First-principles data

formula & symmetry & case & method & remark & largest spin moment on one atom [μB] & measured \\
\hline
H2MnO2 & - & sheet & DFT (r2SCAN) & - & 4.569 & - \\
Ti$_{2}$MnCdO$_{6}$ & R3 & - & DFT-LDA & - & 4.624 & - \\
SnMn$_{2}$S$_{4}$ & Cmmm & - & DFT (PBEsol) & - & 4.066 & - \\
NbFeSrO$_{5}$ & C2/c & - & PBE+U & - & 4.200 & - \\
LaNiGe & P21/c & - & DFT (PBE) & - & 0.000 & - \\
VCuI2F & C2/m & at 6 GPa & WC & doubtful: differences from other cells or methods may come from unequal k-meshes, smearings or other settings & 2.377 & - \\
Cr$_{4}$NiMgO$_{8}$ & F-43m & +3.6% biaxial strain in the (111) plane, other dimensions held & DFT-LDA & - & 2.742 & - \\
CrHgO$_{3}$ & P4/mbm & - & PBE+U & - & 2.650 & - \\
Ni$_{2}$CuO$_{4}$ & Fd-3m & - & DFT (r2SCAN) & - & 0.980 & - \\
CrFeCoCu & F-43m & - & DFT (PBEsol) & - & 2.498 & - \\
CrNaSe$_{2}$ & R-3m & -0.75% uniaxial strain along [1-100] & DFT-LDA & - & 3.308 & unstrained CrNaSe2 (R-3m): ordered moment 2.3 μB (for Cr, neutron diffraction) \\
MnLu$_{2}$BaF$_{10}$ & I4/mmm & - & DFT (r2SCAN) & - & 4.640 & - \\
Bi2FeAlO6 & R3, no. 146 & +2.4% biaxial strain in the (11-20) plane & revTPSS & - & 3.977 & - \\
IrCrLa & P2$_{1}$ & - & DFT (PBE) & - & 2.330 & - \\
Co$_{5}$Mn$_{6}$Gd$_{3}$B$_{4}$ & P6/mmm & - & PBE+U & - & 7.000 & - \\
VS2 & - & sheet & DFT (r2SCAN) & - & 1.006 & - \\